We ran DFT-PBEsol on FeV3 (Pm-3n) and found that its volume is 12 Å³/atom. We ran MACE-MPA-0 (machine-learned potential) on Ge3SiTa4Zr4 (Amm2) and found that its energy of formation is -0.7 eV/atom. When CsK2Na2H5 (C2/m) is calculated with PET-MAD-S 1.6 (machine-learned potential), the transverse speed of sound in a polycrystal is 2.030 km/s and the elastic Debye temperature is 240.1 K. When BaSrAuSb (F-43m) is calculated with DFT (LDA), the hole mass (harmonic mean over directions) is 0.230 m_e, the shear modulus (Hill average) is 21.09 GPa, the Young's modulus (Hill average) is 54.66 GPa, the elastic constant C11 is 80.45 GPa and the elastic constant C12 is 26.70 GPa. When C5Nb2Si2Zr (R3m) is calculated with DFT-HSE06, the volume is 13 Å³/atom. When AsGa5PSb3 (R3m) (-0.8% (10-10) biaxial strain) is calculated with DFT (LDA), the computed band gap is 0.0 eV. We ran SCAN+rVV10 on BaLaN4 (C2) and found that its density of states within about 0.2 eV of the Fermi level is 0.532 states/eV per atom. We ran optB88-vdW on Ti3NbW2Al2 (I4mm) (remark: doubtful: it includes the strain energy of another functional's geometry) and found that its energy of mixing from Ti2WAl and Nb2WAl in the P4/mmm structure is -16.25 meV/atom. We ran DFT-HSE06 on IMgS2Sb (C2/m) and found that its computed band gap is 2.0 eV. When H6LiNa2Rh (P-3m1) is calculated with optB88-vdW, the energy of formation is -0.4 eV/atom. When Al2CdS4 (R-3m) is calculated with r2SCAN+D3(BJ), the lowest optical phonon at the zone centre (negative if imaginary) is 55.95 cm⁻¹. We ran TASK on CdNaO4P (I-4) and found that its computed band gap is 5.4 eV. We ran DFT-PBEsol on TaAg3Zn2 (P4/mmm) and found that its volume is 16 Å³/atom. We ran SevenNet-l3i5 (machine-learned potential) on Ag2AlSe6Sr2Y (Cm) and found that its lowest optical phonon at the zone centre (negative if imaginary) is 14.86 cm⁻¹. We ran optB86b-vdW on InN4ScY2 (P4/mmm) (+1.5% (001) biaxial strain) and found that its volume is 14 Å³/atom. When Heusler FeCo2Ge (Fm-3m) (+0.8% uniaxial strain along [111]) is calculated with DFT-HSE06 (remark: without LO-TO splitting), the top optical phonon is 252 cm-1. When V2RhSi2 (P4/mbm) is calculated with DFT-r2SCAN, the phonon-limited resistivity at 300 K is 72 μΩ cm. When AlAs3Bi3In5 (P3m1) (uniaxial strain ∥ [11-20]: -1%) is calculated with DFT-r2SCAN, the lowest optical phonon at the zone centre (negative if imaginary) is 19.17 cm⁻¹. We ran AM05 on zinc-blende CdSe (F-43m) (-2.4% [111] uniaxial strain, lateral dimensions fixed) and found that its computed smallest direct gap is 0.678 eV. Experimentally, unstrained CdSe (sphalerite, F-43m) has a band gap of 1.7 eV (300 K, direct). When Na2Cu2ZrSe4 (C2/m) (on the lattice of Na2Cu2ZrS4) is calculated with SevenNet-0 (machine-learned potential) (remark: without LO-TO splitting), the top optical phonon is 225 cm-1. We ran HSEsol on zinc-blende SeZn (uniaxial strain ∥ [110]: +3%) and found that its computed band gap is 2.1 eV. Experimentally, unstrained SeZn (F-43m) has a band gap of 2.71 eV (298 K). When B3RbS5 (P1) (at the lattice parameters of KB3S5) is calculated with DFT-r2SCAN, the mean distance to the nearest neighbour is 1.976 Å and the mean distance from the Rb site to its 16 nearest neighbours is 3.636 Å. When NaPSe2 (R-3m) (at the lattice parameters of NaAsSe2) is calculated with DFT-HSE06, the computed band gap is 0.8 eV. When As3Ga4In3P4 (R3m) is calculated with DFT-r2SCAN, the energy of formation is -0.4 eV/atom. When BrOY (P4/nmm) is calculated with DFT (LDA), the mean electronic relative permittivity is 4.158, the long-wavelength refractive index (mean over directions) is 2.039 and the birefringence (extraordinary less ordinary index) is -0.194. When F6HfTa (Fm-3m) (at the lattice parameters of HfVF6) is calculated with DFT-PBEsol (remark: doubtful: a missing or small moment may come from starting with too little spin, or none; without LO-TO splitting), the top optical phonon is 620 cm-1. When Ti2SiGeO8 (I-4m2) is calculated with DFT-HSE06 (remark: without LO-TO splitting), the top optical phonon is 988 cm-1. We ran WC on B2 AlNi (+4.5% [110]/[001] shear strain) and found that its computed band gap is 0.0 eV. Experiment gives unstrained AlNi (CsCl structure, Pm-3m) a band gap of 0 eV (metallic, no gap). When SrCuInSe3 (P21/m) is calculated with TASK, the computed smallest direct gap is 1.073 eV. When Br2Li4O (I4/mmm) (uniaxial strain ∥ [110]: +2.25%) is calculated with DFT-HSE06, the volume is 15 Å³/atom. When B6Ti2W (R-3m) is calculated with RPA@r2SCAN, the energy of formation is -0.8 eV/atom. When Ca3Cu2Mg (P4/mmm) (+1% (100) biaxial strain) is calculated with r2SCAN+D3(BJ), the volume is 25 Å³/atom.